DFT results

r²SCAN gives the Y-Sc-Pd compound YSc2Pd3 (space group P4/mmm) (+1.6% (001) biaxial strain) a density of states within about 0.2 eV of the Fermi energy of 0.603 states/eV per atom and a mean in-plane stress σ_∥ (positive = tensile) of 2.934 GPa. HSE gives chalcopyrite copper gallium selenide (+1.2% [110]/[001] shear strain) a calculated smallest direct gap of 1.375 eV, a ΔE vs. the undeformed cell of 0.416 meV atom⁻¹ and a shearing stress (τ) of 0.505 GPa. Measurements on unstrained CuGaSe2 (chalcopyrite, I-42d) find a band gap of 1.68 eV (300 K). r2SCAN+D3(BJ) gives the copper aluminum selenide CuAl2Se4 (space group R-3m) (remark: doubtful) a density of states within about 0.2 eV of the Fermi energy of 0.336 states/eV per atom. r²SCAN predicts that RhSnTe (space group P21/c) (at 1.5 GPa) has a volume per atom of 22 A^3/atom. r²SCAN predicts that the tin silicide Sn4Si3 (space group R3m) (+1% (0001) biaxial strain) has a volume per atom of 29 A^3/atom. r2SCAN+D3(BJ) predicts that C10H24P2O4 (space group C2/m) has a hole effective mass (harmonic mean over directions) of 2.663 m_e. GGA-PBEsol predicts that the lithium copper zirconium telluride LiCu3ZrTe4 (space group P-43m) has a formation energy per atom of -0.4 eV atom⁻¹. SOGGA predicts that the zirconium vanadium antimonide Zr2VSb (space group P4/mmm) has a volume per atom of 19 A^3/atom. vdW-DF gives AuSr2O2I (space group R-3m) (remark: doubtful) a hole effective mass (harmonic mean over directions) of 6.707 m_e. GGA-PBEsol predicts that GaIn4Sb2As3 (space group Cm) (-1% (100) biaxial strain) has a volume per atom of 29 A^3/atom. MACE-MPA-0 (machine-learned potential) predicts that the Mn-Fe-Co-Ni compound MnFe3Co2Ni2 (space group Amm2) (remark: without LO-TO splitting) has a top zone-centre optical mode of 240 cm⁻¹. LDA gives PdGeS3 (space group C2/m) (remark: doubtful: it includes the strain energy of another functional's geometry) a formation energy per atom of -0.4 eV atom⁻¹. GGA-PBEsol gives potassium tetratitanate (K2Ti4O9) (space group C2/m) (-1.2% strain applied along the [010] axis) (remark: doubtful) a hole effective mass (harmonic mean over directions) of 4.978 m_e. MACE-MPA-0 (machine-learned potential) predicts that the magnesium indium manganese chloride MgInMnCl6 (space group P312) has a stiffness matrix element C44 of 15.78 GPa, a Poisson's ratio (Hill) of 0.309, a longitudinal acoustic velocity (polycrystalline average) of 4.187 km/s, a S-wave velocity of the polycrystalline material of 2.202 km/s and a Debye temperature derived from elastic moduli of 249.6 K. SevenNet-0 (machine-learned potential) gives KBe4As2P (space group C2/m) a frequency of the lowest Γ-point optical mode (negative values denote imaginary frequencies) of 48.44 cm⁻¹. GGA-PBEsol gives PuNaCO5 (space group P63/mmc) (+2.4% (11-20) biaxial strain) a lattice strain perpendicular to the (11-20) planes of -1.034 %.